At the transition-state theory on rev-vdW-DF2//r2SCAN+rVV10 (no better than guessing on published processes) level, the initial uptake of MoCl5 after the inhibitor 3-hexyne (100 Pa; a full layer wherever it stays) on bare Co(0001) versus amorphous SiO2 with 4.1 OH per nm² (precursor at 10 Pa) (remark: this method missed its lab check on sticking probabilities; first steps on ideal surfaces, not a film's selectivity; one patch of a glass that a learned potential made; the limits are for a further step that takes 1 s or no time; the slab has a lower form; this approach missed its lab check on selectivity; uptake on Co(0001) is rough; uptake on SiO2 may be too low) shows a lower limit of log10 of the uptake-rate ratio Co(0001)/SiO$_2$ at 250 °C of -3.7, a lower limit of log10 of the uptake-rate ratio Co(0001)/SiO$_2$ at 400 °C of -5.9, a lower limit of log10 of the uptake-rate ratio Co(0001)/SiO$_2$ at 550 °C of -7.3, an orders of magnitude by which uptake on Co(0001) is faster than on SiO$_2$ at 250 °C, upper limit of 2.0, an orders of magnitude by which uptake on Co(0001) is faster than on SiO$_2$ at 400 °C, upper limit of 2.4 and an orders of magnitude by which uptake on Co(0001) is faster than on SiO$_2$ at 550 °C, upper limit of 2.3.